Simulation summary

MnTe3V (P-31c, No. 163)
functional: DFT-r2SCAN
theoretical density: 6.20 g/cm³
energy relative to competing phases: 69 meV per atom
crystal binding energy relative to isolated atoms: 3.44 eV per atom
electronic density of states at the Fermi level N(E_F): 0.75 per eV per atom

SeSi2Te (R-3m, No. 166)
functional: DFT-r2SCAN
theoretical density: 4.92 g/cm³
energy relative to competing phases: 484 meV per atom
crystal binding energy relative to isolated atoms: 3.30 eV per atom
electronic density of states at the Fermi level N(E_F): 0.08 per eV per atom

Ag2MgS4Si (I-42m, No. 121)
functional: r2SCAN+rVV10
theoretical density: 3.85 g/cm³
energy relative to competing phases: 42 meV per atom
crystal binding energy relative to isolated atoms: 3.91 eV per atom

InLi6Rh (R3m, No. 160), no spin
functional: DFT-r2SCAN
theoretical density: 3.36 g/cm³
electronic density of states at the Fermi level N(E_F): 0.428 per eV per atom

PS2Th3 (Immm, No. 71)
functional: DFT-r2SCAN
theoretical density: 9.10 g/cm³
energy relative to competing phases: 1 meV per atom
crystal binding energy relative to isolated atoms: 6.48 eV per atom
electronic density of states at the Fermi level N(E_F): 0.59 per eV per atom

Co2Ni3Se8 (C2/m, No. 12)
functional: DFT-r2SCAN
theoretical density: 6.68 g/cm³
energy relative to competing phases: 27 meV per atom
crystal binding energy relative to isolated atoms: 3.68 eV per atom
electronic density of states at the Fermi level N(E_F): 0.44 per eV per atom

CoLaSb2 (P4/nmm, No. 129)
functional: DFT-r2SCAN
theoretical density: 7.39 g/cm³
energy relative to competing phases: 85 meV per atom
crystal binding energy relative to isolated atoms: 4.17 eV per atom
electronic density of states at the Fermi level N(E_F): 0.42 per eV per atom

AlSc2Y (P4/mmm, No. 123)
functional: DFT-r2SCAN
theoretical density: 3.60 g/cm³
energy relative to competing phases: 65 meV per atom
crystal binding energy relative to isolated atoms: 4.16 eV per atom
electronic density of states at the Fermi level N(E_F): 0.75 per eV per atom

AuCu3-type In3Sc
functional: DFT-r2SCAN
theoretical density: 7.14 g/cm³
energy relative to competing phases: -18 meV per atom
crystal binding energy relative to isolated atoms: 3.20 eV per atom
electronic density of states at the Fermi level N(E_F): 0.52 per eV per atom

B4Co6YZr (Pmmm, No. 47)
functional: DFT-r2SCAN
theoretical density: 7.62 g/cm³
energy relative to competing phases: 44 meV per atom
crystal binding energy relative to isolated atoms: 5.69 eV per atom
electronic density of states at the Fermi level N(E_F): 0.22 per eV per atom

Zr6CoBi2 (P-62m)
functional: DFT-r2SCAN
theoretical density: 8.57 g/cm³
energy relative to competing phases: -42 meV per atom
crystal binding energy relative to isolated atoms: 5.22 eV per atom
electronic density of states at the Fermi level N(E_F): 0.66 per eV per atom

AgGe (I4/mmm, No. 139)
functional: DFT-r2SCAN
theoretical density: 6.10 g/cm³
energy relative to competing phases: 431 meV per atom
crystal binding energy relative to isolated atoms: 2.94 eV per atom
electronic density of states at the Fermi level N(E_F): 0.26 per eV per atom

CrF4Na2 (P21/c, No. 14)
functional: r2SCAN+U
theoretical density: 3.27 g/cm³
energy relative to competing phases: 68 meV per atom

OSiTi3 (Cmcm, No. 63)
functional: DFT-r2SCAN
theoretical density: 4.81 g/cm³
energy relative to competing phases: -15 meV per atom
crystal binding energy relative to isolated atoms: 5.91 eV per atom
electronic density of states at the Fermi level N(E_F): 0.38 per eV per atom

Fe7Zn (P4/mmm, No. 123)
functional: DFT-r2SCAN
theoretical density: 7.92 g/cm³
energy relative to competing phases: 19 meV per atom
crystal binding energy relative to isolated atoms: 4.25 eV per atom
electronic density of states at the Fermi level N(E_F): 0.63 per eV per atom

InPS4 (I-4, No. 82)
functional: DFT-r2SCAN
theoretical density: 3.04 g/cm³
energy relative to competing phases: -7 meV per atom
crystal binding energy relative to isolated atoms: 3.43 eV per atom
expt.: density 3.177 g/cm³ (tetragonal, calculated from X-ray cell)

ScCrO3 (Pnma)
functional: r2SCAN+U+rVV10
theoretical density: 4.87 g/cm³

lithium metaplumbate (C2/c, No. 15)
functional: DFT-r2SCAN
theoretical density: 6.97 g/cm³
energy relative to competing phases: -36 meV per atom
crystal binding energy relative to isolated atoms: 4.00 eV per atom

chalcopyrite zinc germanium diphosphide (I-42d, No. 122)
functional: DFT-r2SCAN
theoretical density: 4.17 g/cm³
energy relative to competing phases: -42 meV per atom
crystal binding energy relative to isolated atoms: 3.32 eV per atom
expt.: density 4.17 g/cm³ (chalcopyrite)

ClHoO3Te (Pnma, No. 62)
functional: r2SCAN+rVV10
theoretical density: 5.54 g/cm³
energy relative to competing phases: -8 meV per atom

Fe15Mn2Sm2 (R-3m, No. 166)
functional: DFT-r2SCAN
theoretical density: 7.68 g/cm³
energy relative to competing phases: 63 meV per atom
electronic density of states at the Fermi level N(E_F): 0.80 per eV per atom

As3W2 (C2/m, No. 12)
functional: DFT-r2SCAN
theoretical density: 11.26 g/cm³
energy relative to competing phases: -40 meV per atom
crystal binding energy relative to isolated atoms: 5.01 eV per atom
electronic density of states at the Fermi level N(E_F): 0.33 per eV per atom

B2Rh5Sc2Ti (P4/mbm, No. 127)
functional: DFT-r2SCAN
theoretical density: 8.36 g/cm³
energy relative to competing phases: -22 meV per atom
crystal binding energy relative to isolated atoms: 6.17 eV per atom
electronic density of states at the Fermi level N(E_F): 0.21 per eV per atom

ScGaO3 (C2/m)
functional: DFT-r2SCAN
theoretical density: 4.59 g/cm³
energy relative to competing phases: 0 meV per atom
crystal binding energy relative to isolated atoms: 6.05 eV per atom